First-principles data

| crystal | symmetry | system | functional | remark | result |
|---|---|---|---|---|---|
| TaIr3 | R-3m | (0001) surface, 11.1 Å film | HSE06 hybrid DFT | doubtful: it includes the strain energy of another functional's geometry | surface energy 3.0 J/m2 |
| K2As3 | Fmmm | Ba_K (8-fold site), 1 in every 12 substituted | r2SCAN meta-GGA | - | theoretical widest gap near the Fermi level 0.391 eV; theoretical gap between filled and empty levels 0.000 eV |
| TiN | - | Cr_Ti, 1 in every 16 substituted | r2SCAN+rVV10 | doubtful | net spin moment of the cell 2.753 μB |
| Cs2Na3Br5 | C2/m | - | HSE06 hybrid DFT | - | formation energy -1.8 eV/atom |